Calculated properties

vacant O site near the boundary between non-crystalline Al₂O₃ and non-crystalline InGaZn₄O₇, site in the amorphous InGaZn₄O₇ film, 1.4 Å off interface 2, bonds to 2 indium and 2 zinc by hybrid DFT (HSE06) (remark: one site in one model; one charge is only metastable; the glass itself may hold the carrier; not converged with the cell's size; a lower structure may be missing; this method missed its lab check) => transition level above valence band of amorphous InGaZn4O7 (+2/+1) 2.65 eV, transition level below conduction band of amorphous InGaZn4O7 (+2/+1) -0.17 eV, transition level above valence band of amorphous Al2O3 (+2/+1) 2.79 eV, transition level below conduction band of amorphous Al2O3 (+2/+1) 2.65 eV
vacant O site with 2 N occupying 2 adjacent O sites, near the amorphous HfO₂/amorphous InGaZn₄O₇ interface, a-InGaZn₄O₇ side of interface 1, d = 0.6 Å by HISS (remark: one site in one model; a metastable level in HSE06; includes a wider rearrangement of the stack; the same calculation in HSE06 missed its lab check) => transition level above valence band of amorphous InGaZn4O7 (+1/0) 2.22 eV